{"formula": "MgMo6O12", "sg": "R-3", "case": "(4-3-11) face", "xc": "r²SCAN", "surface energy per unit area [J m-2]": 1.3}
{"formula": "Ca6CoCr5O24", "sg": "I-4m2", "xc": "r²SCAN+U", "theoretical E_gap [eV]": 0.6}
{"formula": "Ho2GeO5", "sg": "P21/c", "xc": "HSE", "remark": "4f levels left out", "theoretical E_gap [eV]": 5.6}
{"formula": "Hf16Ni31CdAl16", "sg": "I-43m", "xc": "GGA-PBEsol", "incompressibility [GPa]": 171}
{"formula": "La2Pd2Al", "sg": "Immm", "case": "(001) face", "xc": "RPBE", "non-dissociative N2 adsorption energy with the RPBE functional [eV]": -0.37}
{"formula": "half-Heusler MgPtSn", "case": "(111) face, slab: large", "xc": "BEEF-vdW, on RPBE's structures", "energy of adsorption E_ad of oxygen at the BEEF-vdW level [eV]": -0.11, "E_ads of CO (BEEF-vdW) [eV]": -0.80, "ΔE_O* − ΔE_CO* (BEEF-vdW) [eV]": 0.69}
{"formula": "Hf6MnOs5", "sg": "Immm", "case": "(100) face, treated as non-magnetic", "xc": "r²SCAN", "workfunction [eV]": 4.5}
{"formula": "CsSb2O4(PO4)", "sg": "C2/m", "xc": "DD-r²SCANH with spin-orbit coupling", "theoretical E_gap [eV]": 6.3}
{"formula": "LiScPd2", "sg": "Fm-3m", "xc": "r²SCAN", "net magnetization [Bohr magnetons per atom]": 0.0}
{"formula": "PdHf8Ge4Te8", "sg": "R3m", "xc": "r²SCAN", "theoretical E_gap [eV]": 0.0}
{"formula": "LaCeScPN5", "sg": "Fmmm", "xc": "r²SCAN", "theoretical E_gap [eV]": 0.8}
{"formula": "Cd(SH)Br", "sg": "P63mc", "case": "(11-20) surface", "xc": "r²SCAN+rVV10", "surface energy per unit area [J m-2]": 0.3}
{"formula": "lead tin fluoride (PbSnF4)", "sg": "P4/mmm", "xc": "r²SCAN", "ΔH_f [eV atom⁻¹]": -2.4}
{"formula": "TiCu2As2", "sg": "P-3m1", "xc": "r²SCAN+rVV10", "net magnetization [Bohr magnetons per atom]": 0.0}
{"formula": "Ba3PtO4", "sg": "P-1", "xc": "HSE", "theoretical E_gap [eV]": 2.0}
{"formula": "Zn2Mo3O8", "sg": "P63mc", "xc": "r²SCAN+rVV10", "crystal density [g cm⁻³]": 6.42, "ΔE vs. competing phases [meV/atom]": -33, "energy of cohesion [eV atom⁻¹]": 5.44}
{"formula": "Mn2Os3Si", "sg": "Immm", "xc": "r²SCAN", "remark": "the magnetic order is undecided", "net magnetization [Bohr magnetons per atom]": 0.0}
{"formula": "B4O3N2", "sg": "P31m", "xc": "HSE", "theoretical direct band gap [eV]": 5.18}
{"formula": "Sc8Hf7WN16", "sg": "R-3m", "xc": "r²SCAN", "crystal density [g cm⁻³]": 9.23, "ΔE vs. competing phases [meV/atom]": 37, "energy of cohesion [eV atom⁻¹]": 7.04, "D(E_F) [per eV per atom]": 0.18}
{"formula": "La4Bi2MgO4", "sg": "I4/mmm", "xc": "HSE", "theoretical direct band gap [eV]": 0.59}
{"formula": "Sc2Se2S", "sg": "C2/m", "case": "(010) surface", "xc": "r²SCAN", "surface energy per unit area [J m-2]": 0.5}
{"formula": "Zr5Al13Ge2", "sg": "C2/m", "xc": "r²SCAN with the RPA's correction", "RPA-corrected average energy of a set of vacancies [eV]": 1.95}
{"formula": "hafnium titanate (HfTiO4)", "sg": "C2/m", "case": "(001) face", "xc": "the study of adsorption in HSE06 (starting from r²SCAN's structures)", "H2O adsorption energy (HSE06) [eV]": -0.64, "NH3 adsorption energy (HSE06) [eV]": -0.91, "HSE06-calculated ΔΔE_ads(H2O − NH3) [eV]": 0.26}
{"formula": "Fe4AlSb2", "sg": "I4/mcm", "xc": "r²SCAN", "ΔH_f [eV atom⁻¹]": 0.2}